DFT results

Si (001) (2×1 phase, H-capped elsewhere), band of the antisymmetric Si-H stretch of SiH3 bonded to Si (one mode per cell) at the reacting site after the step Si2H6(g) → SiH3* + SiH3* (at neighbouring atoms of two dimers in one row (bare Si and bare Ge)), 2.4 nm² cell; PBEsol (remark: not checked against measurements; the product may have lower forms; rough, from few k-points); infrared band strength per cell, summed over the two in-plane axes 130 km/mol
amorphous SiO2 with 4.1 OH per nm², band of the O-H stretch of OH bonded to Si (2 modes per cell) at the reacting site before the step O-H* + SiCl4 → O-SiCl3* + HCl, 1.5 nm² cell; rev-vdW-DF2 (remark: not checked against measurements; one small patch, and a learned potential made the glass); absolute IR intensity A per cell (E-field perpendicular to the surface) 61 km/mol